DFT results

Cu4 In4 S7 Se1 (Imm2) | DFT (r2SCAN) (remark: doubtful: the gap is so narrow that the bands may be inverted) | hole mass (harmonic mean over directions): 0.283 m_e
Ag2 Bi1 Hg6 O12 Sb1 (R-3) | SCAN+rVV10 | hole mass (harmonic mean over directions): 1.498 m_e